1. hydroxylated α-cristobalite SiO2(101) (single silanols, 4.9 OH/nm²), band of the bend of OH bonded to Hf and Si (one mode per cell) at the reacting site before the step O-HfI3* + H2S → O-HfI2(SH)* + HI (earlier: HfI4 binds at O-H and loses I as HI), cell covering 1.6 square nanometres: PBEsol (remark: not checked against measurements; rough, from few k-points) IR band intensity per simulation cell (sum over both field directions parallel to the surface) 88 km/mol